Simulation summary

formula, method, Hirshfeld charge on the Al in the product [e], Hirshfeld charge on the Si in the product [e]
"AlH(CH3)2 + SiH2 → AlH(SiH2CH3)(CH3) (insertion, gas phase)", ωB97X-D3(BJ), 0.45, 0.14